DFT results

interstitially incorporated Na in amorphous HfO2, +1 charge state, Fermi level at the middle of the gap, averaged over supercells using the most stable site in each by DFT-r2SCAN (remark: not checked against measurements; a learned potential made the glass; the glass settled further in some cells) -> E_sol (ref. bulk Na) -1.56 eV, insertion energy relative to an isolated Na atom -2.63 eV
vanadium nitride (VN) (P-6m2, No. 187), palladium atom occupying a vanadium lattice site (Pd_{V}), element-rich limits at μ_i = μ_i(pure element) or where a vacancy formation energy reaches zero, other compounds neglected by DFT-r2SCAN (remark: not checked against measurements) -> Pd impurity formation energy in the V-rich limit, referenced to bulk Pd 5.67 eV, Pd impurity formation energy in the N-rich limit, referenced to bulk Pd 2.96 eV
titanium diboride (TiB2) (P6/mmm, No. 191), one F atom captured by the B monovacancy, F adjacent to 3 Ti and 4 B, including the cost of creating the B vacancy, relative to gas-phase F2 and pure boron by DFT-r2SCAN (remark: not checked against measurements) -> heat of solution without zero-point correction 3.45 eV, E_sol (with ZPE) 3.50 eV
TaC (Fm-3m), Pd on C's site by PBEsol on r²SCAN geometries (remark: not checked against measurements) -> dissolution energy of Pd with bulk Pd and diamond as reference states 3.90 eV
one Fe interstitial in FSG (SiOF) with 7% F, +1 charge state, Fermi level at the middle of the gap, averaged over supercells using the most stable site in each by r²SCAN+rVV10 on r²SCAN geometries (remark: not checked against measurements; the glass is a bond-switching model) -> E_sol (ref. bulk Fe) 2.88 eV, insertion energy relative to an isolated Fe atom -2.01 eV
nickel disilicide (NiSi2) (Fm-3m, No. 225), interstitial antimony atom (Sb_{i}) by DFT-r2SCAN (remark: not checked against measurements; it pushes an atom of Si off its site) -> dissolution energy of Sb, referenced to bulk Sb 6.48 eV
an extra Rh atom in amorphous SiOₓ with x = 1.5, charge +2, Fermi level at mid-gap, mean over cells' lowest sites by DFT-r2SCAN (remark: not checked against measurements; the glass is a bond-switching model; the glass settled further in some cells; charge or spin leaves the guest in some cells) -> E_sol (ref. bulk Rh) 3.90 eV, insertion energy relative to an isolated Rh atom -1.51 eV
zirconium disilicide (ZrSi2) (Cmcm, No. 63), interstitial fluorine atom (F_{i}), most stable position, F coordination: 1 Si + 1 Zr, F source: F2(g) by DFT-r2SCAN (remark: not checked against measurements) -> heat of solution without zero-point correction -0.93 eV, E_sol (with ZPE) -0.89 eV